Calculated properties

AgCoTe2 (R-3m) was studied in r²SCAN+rVV10, where its electron occupation of the 5p subshell per tellurium atom equals 4.3 and its DOS-weighted average of E − E_F over occupied Te 5p states equals -3.89 eV. Within r2SCAN, TiPtP (P-62m) is found to have a DOS(E_F) (with SOC) of 0.67 per eV per atom and a cohesive energy with SOC of 5.39 eV/atom. HgAsO3 (P-31m) was studied in r2SCAN, where its average Bader volume of Hg equals 29.4 Å^3, its average Bader volume of As equals 5.9 Å^3 and its average Bader volume of O equals 13.0 Å^3. Ti3GaC (Pmmm) was studied in r2SCAN, where its CIE 1976 lightness equals 76, its a* equals 1, its CIELAB b* equals 2 and its chroma (C*_ab) equals 3. Within r2SCAN, Fe4Pt5Cu (P4/mmm, tetragonal) is found to have an average Bader volume of Fe of 10.0 Å^3, an average Bader volume of Pt of 17.6 Å^3 and an average Bader volume of Cu of 10.3 Å^3. C10H16Cl2Si2 (P21/c, monoclinic) was studied in r²SCAN+rVV10, where its E_f equals -0.26 eV/atom. Within r2SCAN, Au6AlGe (I4/mmm, tetragonal) is found to have a CIE 1976 lightness of 85, an a* of 0.00, a CIELAB b* of 6 and a chroma (C*_ab) of 6. Within r2SCAN, BaIn2Sn2 (I4/mmm, tetragonal) is found to have a plasma energy of 3.90 eV, a root mean square (RMS) electron velocity on the Fermi surface of 6.77 ×10⁵ m/s, an electrical resistivity times electron MFP of 24.0 ×10⁻¹⁶ Ω m², a minimum plasma energy ħω_p of 2.23 eV, a largest principal plasma frequency of 4.51 eV and a ρλ product along the best axis of 18.7 ×10⁻¹⁶ Ω m².